Simulation summary

formula & system & functional & remark & solute segregation energy at the fracture surface, lowest-energy site of both surfaces, relative to a substitutional site in bulk Rh (negative means attraction to the surface) [eV] \\
\hline
Pt at the Σ3 (112)[1-10] symmetric tilt grain boundary in fcc Rh & one solute atom per 0.71 nm² & DFT-r2SCAN & not checked against measurements & -0.38 \\